- NiCoBaAs2 in I-4m2, #119, constrained to the BaCoNiP2 lattice: LAK total magnetic moment per atom 0.34 μ_B/atom
- Ga2NiRh3 in P-3m1, #164, +2.25% shear deformation between [0001] and [11-20]: rVV10 total magnetic moment per atom 0.23 μ_B/atom